SmNiSi (I41md) | PBEsol+U | density of states within about 0.2 eV of the Fermi level 0.907 states/eV per atom | spin polarisation near the Fermi level 28.27 % | largest spin moment on one atom 5.034 μB
Ba2Ag2Te2Se (C2/m) | AM05 | calculated smallest direct gap 1.280 eV
Pd$_{2}$Pt$_{2}$Cu (Cmcm) | HSE06 hybrid DFT | energy of formation -0.09 eV/atom
SnPtS3Se (Pm) | DFT-LDA | mean electron mass 0.50 m_e
NaCdCl$_{3}$ (R$\bar{3}$) | DFT (PBEsol) | mean electron mass 0.39 m_e
Sc$_{2}$Rh$_{4}$Au$_{2}$B (I4/mmm) | r2SCAN meta-GGA | density of states within about 0.2 eV of the Fermi level 0.416 states/eV per atom
BaCu$_{2}$As$_{2}$ (P4/nmm) | r2SCAN-L (remark: doubtful) | density of states within about 0.2 eV of the Fermi level 0.409 states/eV per atom
LaLuMn$_{2}$Al$_{6}$ (Fm$\bar{3}$m) | r2SCAN meta-GGA | lowest optical phonon at the zone centre (negative if imaginary) -27.35 cm⁻¹